Simulation summary

compound, symmetry, theory, result
BiK3Se3, "P2_13, no. 198", r2SCAN meta-GGA, r2SCAN band gap without spin-orbit coupling 2.42 eV
Al2Co, "Fd-3m, no. 227", r2SCAN meta-GGA, free-carrier plasma energy without interband screening 3.58 eV; total solar absorptance of an opaque surface 47 %; light transmittance τ_v of a 10 nm layer 26 %; interband ε_2 averaged over 800–2500 nm 22
HgCuKBr4, "P2_1/m, no. 11", r2SCAN+rVV10, electron occupation of the 4p subshell per bromine atom 5.6; VBM-referenced center of mass of the occupied Br 4p partial DOS -2.34 eV
AlY2F9, "P-3m1, no. 164", r2SCAN shifted to the HSE06 gap, long-wavelength refractive index 1.36; optical dielectric constant 1.86; refractive index at 589 nm 1.37; double refraction at long wavelengths 0.005; 589 nm birefringence 0.005; V_d 100
CrGaAsO6, "P4_2nm, no. 102", r2SCAN+U, density-of-states mass of conduction electrons 6.7 m0; effective DOS N_c (T = 300 K) 4.3e+20 per cm³; energy separation to the next conduction band of the same spin 0.00 eV; E_CBM(opposite spin) − E_CBM 1.90 eV; hole effective mass 2.3 m0; density-of-states mass m_d* for holes 2.1 m0
Mg2AgCs3Cl8, "P-3m1, no. 164", r2SCAN+rVV10, average electron effective mass 0.50 m0
TiULaO6, "P-31c, no. 163", r2SCAN+U, electron occupation of the 5f subshell per uranium atom 2.6; VBM-referenced center of mass of the occupied U 5f partial DOS -1.69 eV; electron occupation of the 3d subshell per titanium atom 1.9; VBM-referenced center of mass of the occupied Ti 3d partial DOS -4.11 eV; electron occupation of the 2p subshell per oxygen atom 4.7; VBM-referenced center of mass of the occupied O 2p partial DOS -3.24 eV
Zn3PdTi12, "P4/mmm, no. 123", r2SCAN meta-GGA, main component V_zz of the EFG tensor at Pd -2.31 ×10²¹ V/m²; electric field gradient asymmetry η at the palladium nucleus 0.48; abs(C_Q) for Pd 36.9 MHz; highest nuclear quadrupole resonance frequency of palladium 10.6 MHz